Simulation summary

BaHfS3 (space group Cmmm), V substituting for Hf, 1 in 6 by PBEsol → net spin moment of the cell 1 μB, largest spin moment on one atom 0.879 μB
orthorhombic MgPd4Pt (010) surface (space group Cmmm), t_film = 5.8 Å by HISS → density of states within about 0.2 eV of the Fermi level 0.730 states/eV per atom
Ca2Ga6Y, (10-10) surface slab, ~13 Å thick ({11-20} of the parent hexagonal lattice), outermost Ca replaced by Sr by HSE12s+SOC → calculated band gap 0.0 eV
tetragonal In4Pd5Zr (110) surface (space group P4/mmm), t_film = 4.7 Å by HSE06 → work function 4.3 eV
trigonal CCrMoN (space group P3m1) by PET-OMat-S (machine-learned potential) → shear modulus (Hill average) 195.7 GPa, Young's modulus (Hill average) 482.8 GPa, elastic constant C11 471.2 GPa, elastic constant C12 132.6 GPa, elastic constant C13 226.5 GPa, elastic constant C33 697.8 GPa
titanite-type CaGe2O5 (space group C2/c) by DD-r2SCANH → calculated widest gap near the Fermi level 6.131 eV, calculated gap between filled and empty levels 6.131 eV
rhombohedral Bi2Li4Sr (space group R-3m) by PET-MAD-S 1.6 (machine-learned potential) → volume 25 Å³ per atom
FrRhF6 (space group R-3), O substituting for F, 1 in 18 by r2SCAN → lattice constant a 7.899 Å, lattice constant c 8.103 Å, mean distance from the doped site to its nearest neighbour 1.759 Å, change in volume per atom -0.031 %